DFT results

Rb₂NiCl₅ (space group I4mm, no. 107) was studied in HSE06 hybrid DFT, where its formation energy per atom equals -1.47 eV/atom. The (0 0 1) face of ScPtIn₂ (space group Cmcm, no. 63) (d_slab = 7.6 Å) was studied in PET-MAD-S 1.6 (machine-learned potential), where its specific surface energy equals 1.19 J m-2. Within HISS, the (0 0 1) face of CoAsTe (space group P2₁3, no. 198) (d_slab = 5.9 Å) is found to have a calculated minimum direct band gap of 1.454 eV. Within optB88-vdW, a neutral Sn antisite on the Pd site in Pd₂CuSn (space group P4/mmm, no. 123) (calculated in a cell of 32 atoms) is found to have a D(E) averaged from about 0.4 eV below to about 0.4 eV above EF of 0.441 states/eV per atom. La₆Sc₃Pd₂Ir₁₀Sb₉ (space group P2, no. 3) (distant pair) was studied in optB88-vdW (remark: doubtful: it includes the strain energy of another functional's geometry), where its pair association energy (negative favors association) equals 0.284 eV. A neutral Na vacancy defect in NaTi₂O₄ (space group Fd-3m, no. 227) (calculated in a cell of 28 atoms) was studied in r2SCAN meta-GGA, where its D(E) averaged from about 0.4 eV below to about 0.4 eV above EF equals 0.315 states/eV per atom. Within MACE-MPA-0 (machine-learned potential), BaSr2PbO5 (space group P-42m) (remark: doubtful: the cell and its end members may not have kept one structure) is found to have a mixing enthalpy with respect to P-43m Ba₃PbO₅ and P-43m Sr₃PbO₅ of 4.838 meV atom⁻¹. The (1 1 0) face of Zr₄Cu₃ (space group I4/mmm, no. 139) (d_slab = 11.4 Å) was studied in MACE-MPA-0 (machine-learned potential), where its specific surface energy equals 1.52 J m-2.